Computed values

Compound	Case	Method	Remark	Ground-state Bader charge of Mo [e]	Final-state partial charge on Mo from Bader analysis, including the charge of the core hole [e]
Mo(110) with half a monolayer of O adsorbed at three-fold hollows in a (2×1) pattern	surface Mo atom (bonded to O and 10 Mo, and to 2 C of the adsorbate; 1.0 Å below the adsorbate-free surface's top heavy atom) beside intact adsorbed tricarbonyl(1,3-cyclohexadiene)ruthenium, coverage 0.89 per nm²	r2SCAN on r2SCAN+rVV10 geometries	a bond of the surface opens	0.81	0.33